Simulation summary

| Compound | Symmetry | Functional | Remark | E_mix (ref. MgS and BaS, both Fm3̄m) [meV atom⁻¹] |
|---|---|---|---|---|
| BaMg₃S₄ | Pm3̄m | PBE | doubtful: the cell and its end members may not have kept one structure | 345.2 |